compound & space group & system & functional & remark & result \\
\hline
amorphous In-Ga-Zn oxide (In:Ga:Zn = 1:1:4) & - & Zn atom (bonded to 4 O; 3.15 Å from the defect) at an O vacancy holding one H (charge -1; as H on metal; the missing O was bonded to 2 Ga and 2 Zn; nearest metals Zn at 1.3 Å, Ga at 1.9 Å, Ga at 2.4 Å, Zn at 2.5 Å and Zn at 2.9 Å) & DFT (r2SCAN) & such values missed their lab check; a learned potential made the glass; metals trap two of the electrons, and in HSE06 such forms are almost never as stable as charge +1 & quadrupole coupling C_Q of ⁶⁷Zn 11.6 MHz; field-gradient asymmetry η 0.72 \\
α-cristobalite SiO2(101) with 4.9 Cl per nm² & - & etch step (*O)2SiCl2 + HCl(g) + H2O(g) → (*O)SiCl3 + *OH + H2O(g) (HCl breaking the Si-O back bond, with H2O as the proton's relay; once the site has reacted with 1 HCl), 1.63 nm² cell & HSE06-D3(BJ)//r2SCAN+rVV10 with a ωB97M-V cluster correction & r2SCAN+rVV10 missed its lab check on barriers & activation barrier (from the adsorbed state) 1.70 eV; transition-state energy (relative to the separated reactants) 1.16 eV; reverse barrier (from the adsorbed products) 0.83 eV; overall barrier (largest rise from any state to a later one, desorption included) 1.70 eV \\
ZnTe (zinc telluride) & - & H atom occupying a Te lattice site, charge state +1, off-site H (interstitial–vacancy-like), free-carrier scattering neglected, defect concentration 1×10²⁰ cm⁻³, 300 K, RTA & r2SCAN + T-matrix and Boltzmann transport & this method missed its lab check on dopants that give free carriers; the defect's scattering is probably a little low & phonon frequency (below which 50% of the heat is carried) 0.84 THz; phonon mean free path (below which 50% of the heat is carried) 190 nm \\
a-In-Zn-O (cation ratio In:Zn = 2:1) & - & Zn atom (bonded to 4 O; to 5 O without the defect; 2.33 Å from the defect) at interstitial H (charge -1; as a hydroxyl; nearest metals Zn at 2.3 Å, In at 2.5 Å, In at 2.7 Å, In at 2.8 Å and In at 2.9 Å) & LAK on r2SCAN geometries & such values missed their lab check; a learned potential made the glass; it may ionize in a larger cell; metals trap two of the electrons, and in HSE06 such forms are almost never as stable as charge +1 & quadrupole coupling C_Q of ⁶⁷Zn 26.7 MHz \\
amorphous oxide with a metal composition of In:Ga:Zn = 2:1:3 & - & O atom (bonded to 1 In and 2 Ga; 3.28 Å from the defect) at interstitial H (charge +1; as a hydroxyl; nearest metals Zn at 2.4 Å, Zn at 2.5 Å, Zn at 2.6 Å, Ga at 2.9 Å and Zn at 3.2 Å) & DFT (r2SCAN) & such values missed their lab check; a learned potential made the glass; includes a lasting rearrangement of the glass & quadrupole coupling C_Q of ¹⁷O 4.40 MHz; field-gradient asymmetry η 0.33 \\
GaN capped with Si$_{3}$N$_{4}$ on its polar surfaces & - & Ga atom (bonded to 3 N at 1.87 to 1.88 Å and 1 H at 1.93 Å; bonded to the added H; 3.3 Å into the GaN from the interface at the N face (000-1) of GaN) at interstitial H (charge +1; 5.2 Å into the GaN from the interface at the N face (000-1) of GaN) in a stack & PBEsol ΔSCF on HSE06 geometries & atoms' shifts narrowly missed their lab check; one small model of the interface & core-level Ga 2p binding-energy shift (relative to the same atom without the defect) 1.21 eV; initial-state part of the Ga 2p shift (relative to the same atom without the defect) 1.34 eV; final-state (screening) part of the Ga 2p shift (relative to the same atom without the defect) -0.13 eV \\
a-Ga-Zn-O (cation ratio Ga:Zn = 1:5) & - & O atom (bonded to 1 Ga and 3 Zn; 3.37 Å from the defect) at interstitial H (charge +1; as a hydroxyl; nearest metals Zn at 2.5 Å, Zn at 2.5 Å, Zn at 2.6 Å, Zn at 2.8 Å and Zn at 2.9 Å) & HSE06 on r2SCAN geometries & such values missed their lab check; a learned potential made the glass; includes a lasting rearrangement of the glass & quadrupole coupling C_Q of ¹⁷O -3.47 MHz \\
hydroxyl-terminated MgO(111) (bridging OH, 13.1 nm⁻²) & - & band of the symmetric C-H stretch of CH3 bonded to N (one mode per cell) at the reacting site after the step O-H* + Hf(NMe2)4 → O-Hf(NMe2)3* + HNMe2, cell area 0.9 nm² & r2SCAN+rVV10 & such values missed their lab check in r2SCAN+rVV10; the product may have lower forms & harmonic wavenumber 2906 cm-1; anharmonic wavenumber (Morse estimate) 2778 cm-1; harmonic wavenumber with D in place of H 2090 cm-1 \\
aqueous cleavage of the Si-O bond of Si(OH)2-O in the ring Si(OH)2O(SiH2O)4 (a cluster model of SiO2) by HF with HCl & - & reactants plus 3 explicit H2O, preformed etchant complex conc. 1 M, associative mechanism & LC-ωPBE-D3(BJ)/SMD//B3LYP-D4 & this method missed its lab check; in ωB97M-V/SMD it lies below a neighboring minimum, so is no barrier from that side & Gibbs energy of the second transition state relative to the separated reactants (H transfer, 25 °C) 37.4 kJ/mol \\
HfS$_{2}$, P-3m1 phase, with 1.04% of S replaced by Br (3.1 × 10^20 cm^-3) & - & bulk layered structure, periodically repeated neutral impurities, r2SCAN+rVV10 lattice of the pure host, spin-orbit coupling not included & TASK on r2SCAN+rVV10 geometries & not checked against measurements & Fermi level above the conduction band edge (undoped host with as many electrons in rigid bands) 0.074 eV; density of states at the Fermi level (undoped host with as many electrons in rigid bands) 6.8e+21 per eV per cm³ \\
clean a-Al$_{2}$O$_{3}$ & - & ligand transfer O* + TiF4 → O-TiF3* + F*, which hands F to a top Al atom (originally bonded to 3 O), 1.11 nm² surface cell & RPBE//r2SCAN+rVV10 & not checked against measurements; includes a rearrangement of the surface; one patch of a glass that a learned potential made & reaction energy (from the separated reactants to the product) -1.39 eV \\
outward diffusion of F at the stepped Mo(321) surface & - & the most weakly bound atom of an adsorbed layer of 10.8 F atoms/nm² (6 per cell), with the others left on the surface, from its most stable site up to 2.15 Å deep to that on the surface & r2SCAN+rVV10 on rescaled rev-vdW-DF2 geometries & not checked against measurements; a lower route may have been missed & overall barrier (without zero-point energy) 0.34 eV \\
Ir (fcc) sigma-9 (114)[1$\bar{1}$0] symmetric tilt boundary containing Ti & - & 1 solute atom per 1.25 nm² & DFT (r2SCAN) & not checked against measurements; the parted cell's thin grains changed as it relaxed & free-surface segregation energy from a substitutional site in bulk Ir (negative if bound) (solute at its most stable site on either fracture surface) -0.62 eV \\
aqueous cleavage of the Si-N bond of SiCl(OH)2-NHSiH3 (a cluster model of nitride with leftover Cl) by HF2⁻ with NH4⁺ & - & reactants plus 3 explicit H2O, preformed etchant complex conc. 1 M, associative mechanism & r2SCAN-D4/SMD//B3LYP-D4 & this method missed its lab check & Gibbs energy of the reactant complex relative to the separated reactants (25 °C) 7.9 kJ/mol; Gibbs energy of the first transition state relative to the separated reactants (Si-F forms and H transfer, 25 °C) 35.7 kJ/mol; Gibbs energy of the first intermediate relative to the separated reactants (adduct, 25 °C) 2.2 kJ/mol; Gibbs energy of the second transition state relative to the separated reactants (2 H transfers, 25 °C) 7.4 kJ/mol; Gibbs energy of the second intermediate relative to the separated reactants (adduct, 25 °C) -11.4 kJ/mol; Gibbs energy of the third transition state relative to the separated reactants (Si-N breaks, 25 °C) -2.5 kJ/mol \\
Si(100)-(2×1):H with one H per dimer atom & - & etch step F2(g) → F (on a further Si and a further Si) + F (on the site's own Si), with the surface's Si-Si parted (the first reaction of F2 near the Si-Si dimer bond of (*Si)2(*SiH)SiH; biaxially strained by +2%), 1.23 nm² surface cell & HSE06-D3(BJ)//r2SCAN+rVV10 & not checked against measurements & reaction energy (from the separated reactants to the product) -5.70 eV \\
amorphous oxide with a metal composition of In:Ga:Zn = 2:3:1 & - & Ga atom (bonded to 5 O; 3.16 Å from the defect) at an O vacancy (charge 0; the missing O was bonded to 1 In and 2 Ga; nearest metals Ga at 1.6 Å, In at 1.7 Å, Ga at 2.8 Å, Ga at 3.2 Å and Ga at 3.6 Å) & DFT (r2SCAN) & such values missed their lab check; a learned potential made the glass; includes a lasting rearrangement of the glass & quadrupole coupling C_Q of ⁷¹Ga 14.8 MHz; field-gradient asymmetry η 0.59 \\
amorphous oxide with a metal composition of In:Ga:Zn = 3:2:1 & - & In atom (bonded to 6 O at 2.11 to 2.28 Å) (the higher in coupling of 2 such), pristine, quenched model 5 & r2SCAN with semicore states & such values missed their lab check, which had only other elements; a learned potential made the glass & quadrupole coupling C_Q of ¹¹⁵In 181 MHz \\
RuAl(110) slab with one Ag atom substituted at the Ru site 2.1 Å below its Al/Ru-terminated surface & - & - & r2SCAN+rVV10 on rescaled rev-vdW-DF2 geometries & the same calculation in rev-vdW-DF2 missed its lab check on pure metals; the slab may have a lower magnetic state & substitution energy (Ag taken from solid Ag, Ru returned to solid Ru) 0.63 eV; segregation energy (from the like site 4.2 Å deep, negative if this site is favored) -0.03 eV \\
GaN (gallium(III) nitride) & - & As atom occupying a N lattice site complexed with a Ca atom occupying a Ga lattice site, charge +2, spin 1/2, about C1 symmetry, nucleus: Ga with 3 N at 1.90 to 1.94 Å and 1 As at 2.38 Å, 2.38 Å from the atom with the most spin & r2SCAN on HSE06 geometries & the isotropic part lacks core polarization; in a test radical the isotropic part was over 25% off the all-electron value & isotropic ⁶⁹Ga hyperfine coupling a -7.41 MHz; axial ⁶⁹Ga hyperfine coupling b (A∥ = a + 2b) 16.2 MHz \\
HfZrO$_{4}$ (HZO) & No. 7 & N atom occupying an O lattice site complexed with a Sr atom occupying a Hf lattice site, polar orthorhombic phase, Hf and Zr in alternate (001) planes, charge 0, spin 1/2, on the O site with 2 Hf and 1 Zr at a mean 2.11 Å, about C1 symmetry, nucleus: N with 1 O at 1.38 Å, 1 Hf at 2.17 Å, 1 Zr at 2.19 Å and 1 Sr at 2.70 Å, part of the defect and with the most spin & r2SCAN on HSE06 geometries & in a test radical the isotropic part was over 25% off the all-electron value & isotropic ¹⁴N hyperfine coupling a 51.1 MHz; axial ¹⁴N hyperfine coupling b (A∥ = a + 2b) 39.4 MHz \\
aqueous SiH$_{2}$(GeH$_{3}$)-GeH$_{3}$ + OH⁻ reaction (Si–Ge cleavage, SiGe cluster model) & - & 1 further explicit water, etchant at 1 mol/L, an alternative to the lowest path found, direct path with no adduct & ωB97M-V/SMD//B3LYP-D4 & this method missed its lab check; with so few waters the barrier may be far off; ωB97M-V's barriers for Ge and SiGe are far above those from measured etch rates & Gibbs energy barrier at 25 °C (largest rise from the reactants or any minimum reached first) 43.3 kJ/mol \\
c-boron arsenide & - & Ni atom occupying a B lattice site, lowest formation energy configuration for each q & DD-r2SCAN & not checked against measurements & lowest principal value of the elastic dipole (positive if it expands the crystal) (charge -2, Fermi level at the valence band top) 4.5 eV; middle principal value of the elastic dipole (positive if it expands the crystal) (charge -2, Fermi level at the valence band top) 11.7 eV; highest principal value of the elastic dipole (positive if it expands the crystal) (charge -2, Fermi level at the valence band top) 11.7 eV \\
molecular N$_{2}$ interstitial defect in amorphous InGaO (In/Ga = 2/1) & - & void-adjacent site average & r2SCAN + transition-state theory & a learned potential made the glass; not checked against measurements; a lower hop is often missed; one hop doesn't show how mobile it is & log10 of the lowest-barrier hop's rate per second (charge 0, N2 moves to another place, at 100 °C) -16.4; log10 of the lowest-barrier hop's rate per second (charge 0, N2 moves to another place, at 250 °C) -8.1; log10 of the lowest-barrier hop's rate per second (charge 0, N2 moves to another place, at 400 °C) -3.5 \\
RuSi & Pm-3m & K on Ru's site, rich limits set by the pure elements or spontaneous vacancies, ignoring other compounds & RPBE on r2SCAN geometries & not checked against measurements; may not be converged with the cell's size & solution energy (Ru-rich, K from bulk K) 6.90 eV; solution energy (Si-rich, K from bulk K) 6.43 eV \\